When barium lithium orthosilicate in I-42m ((100)-plane biaxial strain: +1%) is calculated with r²SCAN, the unit cell dimension c is 7.099 angstrom, the mass density is 4.057 g cm⁻³, the avg. NN distance r_NN is 1.877 angstrom, the smallest first-neighbour distance of lithium is 2.078 angstrom, the largest Li–ligand distance in the first coordination shell is 2.134 angstrom and the lattice strain perpendicular to the (100) planes is -0.936 %.
When plumbous oxide in Amm2 is calculated with r²SCAN (remark: doubtful), the unit cell dimension c is 8.328 angstrom.